Calculations on the (11-20) surface plane of hexagonal SrHOCl (P6_3mc, hexagonal) (d_slab = 10.3 Å) with PBEsol yield a conduction band minimum below the vacuum level of 1.53 eV.

Calculations on NbV5CoRh (Pmm2) with r2SCAN yield an aggregate shear-wave velocity VS of 3.693 km s⁻¹ and a ΘD (elastic) of 515.0 K.

With WC, we obtain for the (100) surface plane of tetragonal Sr2Sb (I4/mmm, tetragonal) (d_slab = 9.9 Å) a theoretical bandgap energy of 0.00 eV.

Calculations on the (100) surface plane of tetragonal CaFeNiSi2 (I-4m2, tetragonal) (d_slab = 11.6 Å) with HSE06 (remark: doubtful) yield an electron work function of 4.01 eV.

Calculations on a neutral As-on-P antisite (site 1 of 2) in Ga4P3As (Cmc21) (32-atom cell) with HSE06 yield a theoretical max. energy gap near EF of 1.929 eV and a theoretical E_LUMO − E_HOMO of 1.929 eV. In the lab, GaP0.75As0.25 (alloy, F-43m) shows a band gap of 2.12 eV (300 K, indirect, single-crystal epitaxial film, optical measurement).

With PBEsol, we obtain for tetragonal CdZnSiGeAs4 (I-4, tetragonal) a bulk modulus B of 67 GPa.

With r2SCAN, we obtain for monoclinic Ni2AuAl5 (P2, monoclinic) an atomic volume of 13.9 A^3/atom.

Calculations on the (110) surface plane of tetragonal Ba3SrCa2 (P4/mmm, tetragonal) (d_slab = 13.2 Å) with HSE06 (remark: doubtful: it includes the strain energy of another functional's geometry) yield a surface energy σ of 0.35 J/m².

Calculations on a neutral vacant Mn site in tetragonal MnNiZn6 (P4/mmm, tetragonal) (32 atoms per supercell, pure elements as reference) with r2SCAN yield an E_form of 0.62 eV.

Calculations on Sc at the Ag position in cubic PtAg3 (Pm-3m, cubic) (sublattice concentration 1/24) with HSE06 yield a DOS within ~0.4 eV of EF of 0.213 states/eV per atom.

With HSE06, we obtain for a neutral vacant Zn site in orthorhombic Y2ZnAl3 (Fmmm, orthorhombic) (supercell size: 36 atoms) a DOS within ~0.4 eV of EF of 0.416 states/eV per atom.

Calculations on the (10-11) surface plane of rhombohedral MgNi2In4 (R-3m, rhombohedral) (d_slab = 11.1 Å) with MACE-MPA-0 (machine-learned potential) yield a surface energy σ of 0.67 J/m².